First-principles data

Formula; Symmetry; Method; Refractive index at long wavelengths; Electronic permittivity; Refractive index at 589 nm; Birefringence at long wavelengths; Birefringence at 589 nm; Onset of direct absorption at 1 per μm [eV]
cesium dysprosium erbium telluride (Cs3DyEr2Te6); C2/m; r²SCAN+rVV10 shifted to the HSE06 gap; 2.47; 6.10; 2.74; 0.104; 0.190; 2.85